Crystal  Space group  System  Method  Result
trigonal YOF  -  +2.4% equibiaxial strain in (0001), other strain components zero  PBEsol  harmonic average of the effective mass of holes over crystal directions 2.584 m_0; half-trace of the in-plane stress tensor (compression negative) 7.399 GPa
CSi5N8  #82  [001] axis strained by -1.5%, remaining dimensions unchanged  GFN1-xTB (tight binding)  harmonic average of the effective mass of holes over crystal directions 2.327 m_0; E_strained − E_unstrained 2.402 meV per atom; uniaxial tensile stress (negative in compression) -5.505 GPa
MoAl  #65  [100] axis strained by +4.5%, remaining dimensions unchanged  rSCAN  calculated bandgap 0.0 eV
Pb2ZrGeO6  Amm2  -3.6% biaxial strain in the (100) plane, other dimensions held  revPBE  calculated direct gap Eg,dir 1.958 eV